Computed values

formula, space group, case, method, remark, result
orthorhombic ordered Hf0.5Zr0.5N, "Pmmn, orthorhombic", "tungsten on the hafnium site (W(Hf)), 1 in 8", DFT-LDA, -, electronic density of states near the Fermi level (within about 0.4 eV) 0.292 states/eV per atom
TaNiSi, P-62m, "neutral Ni vacancy, 27-atom cell", r²SCAN+rVV10, -, electronic density of states near the Fermi level (within about 0.4 eV) 0.571 states/eV per atom
trigonal Ba3OS2, "P-3m1, trigonal", "neutral vacancy on the barium sublattice (V(Ba)) (next to 6 S), 24-atom cell, from the pure elements", r2SCAN meta-GGA, -, ΔEf 7.89 eV
trigonal Zn3BeTe4, "P3m1, trigonal", -, HSE06 hybrid DFT, -, calculated largest energy gap near the Fermi level 2.533 eV; calculated HOMO-LUMO energy gap ΔEHL 2.533 eV
tetragonal AlMg2NaS4, "I-42m, tetragonal", "(100) surface, 15.0 Å film", r2SCAN meta-GGA, -, surface formation energy 0.82 J m⁻²
1T-ZrTe2, P-3m1, -, LDA (VWN), -, electronic density of states near the Fermi level (within about 0.4 eV) 0.352 states/eV per atom
orthorhombic Ag2GeTe3, "Cmc21, orthorhombic", "(110) surface, 13.2 Å film", DFT (PBEsol), -, ionization potential 4.89 eV
orthorhombic CoMoNbTi, "Imm2, orthorhombic", "(100) surface, 9.6 Å film", MACE-MPA-0 (machine-learned potential), -, surface formation energy 2.40 J m⁻²
tetragonal Ag3ZnCu2Y6, "I4mm, tetragonal", -, r2SCAN meta-GGA, -, crystal density 6.424 g/cm³; ⟨dNN⟩ 3.057 Å; mean bond length at the Zn site for 8-fold coordination 3.102 Å; mean bond length at the Ag site for 8-fold coordination 3.122 Å
monoclinic MoTaSe4, "Pm, monoclinic", "sheet, 1 layer", r²SCAN+D3(BJ), -, cleaving energy 0.49 J m⁻²
rhombohedral YCaTeSe, "R3m, rhombohedral", "(11-20) surface, 4.2 Å film", DFT (PBEsol), -, vacuum work function 2.83 eV
CaMnIrO4, P2/m, -, vdW-DF-cx, doubtful: the cell and its end members may not have kept one structure, mixing enthalpy with respect to Cmmm Ca2IrO4 and Cmmm Mn2IrO4 -38.49 meV per atom
tetragonal ZnAu2At4, "P-42m, tetragonal", "mercury on the zinc site (Hg(Zn)), 1 in 4", DFT (PBEsol), -, energy of substitution 0.49 eV
hexagonal NiLaSb, "P63/mmc, hexagonal", "(11-20) surface, 6.5 Å film", r2SCAN meta-GGA, -, ⟨dNN⟩ 2.685 Å; extent of the slab's atomic coordinates along the surface normal 4.690 Å; minimum distance between any two atoms 2.437 Å
tetragonal Ga2SiS, "I-42d, tetragonal", "germanium on the gallium site (Ge(Ga)), 1 in 20", HISS, doubtful, calculated largest energy gap near the Fermi level 0.909 eV
cubic UAl3 (uranium trialuminide), "Pm-3m, cubic", "neutral interstitial hydrogen (H(i)), 32-atom cell", r2SCAN meta-GGA, -, electronic density of states near the Fermi level (within about 0.4 eV) 0.602 states/eV per atom; total spin magnetic moment of the cell 0.000 Bohr magnetons; largest on-site spin moment 2.423 Bohr magnetons